compound; symmetry; method; alloy formation enthalpy from the I4/mmm parent compounds Pt4Zn3Al and Pt4Cd3Al [meV atom⁻¹]
Pt4Zn2CdAl; Amm2, No. 38; r2SCAN meta-GGA; 41.10